HSE06-D3(BJ)//r²SCAN+rVV10 run on α-cristobalite SiO2(101) with 4.9 single silanols per nm², reaction O-SiH(NMe2)2* + H2O → O-SiH(NMe2)(OH)* + HNMe2 (co-reactant's ligand exchange; following O-H* + SiH(NMe2)3 → O-SiH(NMe2)2* + HNMe2; the grafted Si is bonded to one O of the surface), 1.63 nm² cell (remark: r2SCAN+rVV10 missed its lab check on barriers; a higher saddle may lie on the way) finished: ΔE‡ (from the adsorbed state) = 1.00 eV, apparent barrier referenced to separated reactants = 0.26 eV
HSE06 on r²SCAN geometries run on amorphous In-Ga-Zn-O (In:Ga:Zn = 2:3:1), O atom (bonded to 1 In and 2 Ga; 2.57 Å from the defect) at an O vacancy (charge +2; the missing O was bonded to 1 In and 2 Ga; nearest metals In at 2.1 Å, Ga at 2.3 Å, Ga at 2.5 Å, Ga at 2.6 Å and Ga at 3.5 Å) (remark: such values missed their lab check; a learned potential made the glass) finished: ¹⁷O quadrupolar coupling constant C_Q = 4.52 MHz
r²SCAN+rVV10 on rescaled PBEsol geometries run on cubic Rh (space group Fm-3m, #225), (243)-oriented surface, vicinal to (111), no surface reconstruction (remark: not checked against measurements; run without spin, though a magnetic state lies lower) finished: work function = 4.9 eV [measured: Rh (Fm-3m): work function 5.03 eV (photoelectric)]
DFT (LDA) run on polar orthorhombic (Pca21) Hf0.5Zr0.5O2 with La on 12.5% of the cation sites and Nb on 12.5% of the cation sites, relaxed lattice parameters and positions (zero stress), one Hf12Zr12La4Nb4O64 SQS, no configurational averaging (remark: linear only in small fields) finished: one third of the trace of the static dielectric tensor at fixed strain = 28.9, clamped static relative permittivity along a (long axis) = 23.7, clamped static relative permittivity along b = 29.9, ε_33^S (static, polar axis c) = 33.0
r²SCAN+rVV10 run on substrate-free HfO2 film with a thickness of 8 cation layers, cut parallel to the (110) plane of the polar Pca21 crystal, c as the polar axis, uptake of 1 NH3 per surface in a 36 Å² cell (remark: not checked against measurements) finished: effective coordination number (ECN) in cation layer 1 from the surface, top and bottom averaged = 5.9, effective coordination number (ECN) in cation layer 2 from the surface, top and bottom averaged = 6.55, effective coordination number (ECN) in cation layer 3 from the surface, top and bottom averaged = 6.8, effective coordination number (ECN) in cation layer 4 from the surface, top and bottom averaged = 6.8
RPBE-D3//r²SCAN+rVV10 run on HCOOH adsorbed on Si(111), with one H on each top Si atom, coverage 0.87 per nm², intact (remark: not checked against measurements) finished: energy of adsorption, negative when adsorption is favorable = -0.17 eV
r²SCAN on r²SCAN+rVV10 geometries run on Ru(0001)-p(2×2)-O (θ = 1/4, hcp sites), C atom (bonded to 3 H and N; C-N 1.45 Å; one of 2 alike) of intact adsorbed SiMe2(NMe2)2, at a coverage of 0.99/nm² (remark: the hole is probably overscreened in this small cell) finished: C Bader charge (core-hole state, incl. hole charge) = -0.74 e, increase in the adsorbate's Bader electron population with the core hole (an overestimate of the charge transfer) = 0.40
HSE06 on r²SCAN geometries run on InGaZnO4 (amorphous, quench rate = 270 K/ps), O atom (bonded to 2 Ga and 1 Zn; 3.54 Å from the defect) at interstitial H (charge +1; as a hydroxyl; nearest metals Ga at 2.3 Å, Ga at 2.7 Å, Zn at 2.7 Å, In at 2.8 Å and Zn at 3.0 Å) (remark: such values missed their lab check; a learned potential made the glass) finished: ¹⁷O quadrupolar coupling constant C_Q = 5.17 MHz
RPBE//rev-vdW-DF2 run on overall reaction MoO2I2(g) + 3 CH3OH(g) → Mo(s) + 3 HCHO(g) + 2 H2O(g) + 2 HI(g) (remark: this method missed its lab check, putting depositions too far uphill) finished: electronic energy change of the reaction, ΔE = 4.07 eV, Gibbs free energy of reaction at 200 °C and 1 bar partial pressure of each gas = 1.66 eV, Gibbs free energy of reaction at 300 °C and 1 bar partial pressure of each gas = 1.26 eV, Gibbs free energy of reaction at 400 °C and 1 bar partial pressure of each gas = 0.86 eV
ωB97M-V/SMD//B3LYP-D4 run on oxidation of the Ge–Si bond in Ge(OSiH3)3-SiH3 (a cluster model of native-oxide-covered SiGe) by aqueous H2O2, with 3 extra water molecules treated explicitly, 1 mol L⁻¹ etchant, oxidation via a multistep mechanism (remark: this method missed its lab check; the change with temperature is unreliable; ωB97M-V's barriers for Ge and SiGe are far above those from measured etch rates) finished: ΔG‡(80 °C, largest rise from reactants or any earlier minimum) = 89.7 kJ/mol, log10 of the Eyring rate constant per bond (s⁻¹) at 80 °C and 1 M etchant = -0.4
r²SCAN+rVV10 run on a 5-atom Sn cluster on bare α-Al2O3(0001), lowest form found, unreacted with the surface (remark: this method missed its lab check; the flat form isn't level) finished: binding energy per atom relative to isolated adatoms (positive = bound) = 1.10 eV, energy required to detach a single atom from the cluster onto the bare surface as an isolated adatom = 1.15 eV, average binding energy per atom of the supported cluster, free-atom reference (positive = bound) = 3.02 eV, binding energy relative to separate adsorbed clusters of 3 and 2 atoms (positive if bound) = 1.47 eV
transition-state theory on HSE06-D3(BJ)//r²SCAN+rVV10 run on biaxially strained (+1.5%) clean Si(001)-(2×1), reaction Te (adatom) + Si (top layer) → Te (top layer) + Si (adatom) (an adatom's exchange into the top layer), 2.44 nm² slab cell (remark: not checked against measurements; a bare dimer is flat rather than buckled in some state; a lower path may exist; a structure isn't fully relaxed; on this stretched face a flat dimer may be lower) finished: common logarithm of the reaction rate constant over the barrier (s⁻¹) at T = 400 °C = -4.4, common logarithm of the reaction rate constant over the barrier (s⁻¹) at T = 600 °C = -0.3, common logarithm of the reaction rate constant over the barrier (s⁻¹) at T = 800 °C = 2.2, common logarithm of the reaction rate constant over the barrier (s⁻¹) at T = 1000 °C = 4.0
HSE06 at r²SCAN's lattice run on beta-Si3N4, interstitial O atom, charge state 0, Cs symmetry finished: O–N bond length at the defect = 1.483 angstrom
DFT (LDA) run on antipolar orthorhombic (Pbca) HfO2 with Al on 12.5% of the cation sites, Ge on 6.25% of the cation sites and compensating vacancies on 3.12% of the O sites, stress-free, one quasi-random Hf26Al4Ge2O62 cell (remark: not checked against measurements) finished: shortest pseudocubic lattice parameter = 4.945 angstrom, intermediate pseudocubic lattice constant = 4.982 angstrom, largest of the three pseudocubic cell lengths = 5.086 angstrom
B3LYP-D4/C-PCM run on reaction of the F⁻ anion with Hf(OH)3–OHf(OH)3 (model compound for HfO2) that cleaves the Hf–O linkage in water, no further explicit waters, etchant at 1 mol/L, a path on which the metal first binds the new group (remark: this method missed its lab check; the metal has fewer neighbors than in many solids, so may react far more easily than its film; the metal may hold too few waters; with so few waters the separated reactants lie too high, so the etchant seems too reactive; ωB97M-V's barriers on metals are below measured ones; forms with a further bridge, which can be much lower, were left out) finished: G(top) − G(bottom) at 25 °C for the two points that set the ωB97M-V barrier = 111.3 kJ/mol
r²SCAN on r²SCAN+rVV10 geometries run on clean NiSi(010) slab (Miller indices referred to the Pnma cell with b shortest), surface Ni atom (bonded to 5 Si, and to Si of the adsorbate; 1.4 Å below the adsorbate-free surface's top heavy atom) beside reacted SiH2 (split into SiH (on Ni and Si) and H (on Ni)), at a coverage of 0.89/nm² (remark: the thin slab distorts; the surface is metastable, as it has a lower form; other products may be lower) finished: net Bader charge of the nickel atom in the ground state = -0.50 e, Ni Bader charge (core-hole state, incl. hole charge) = -0.11 e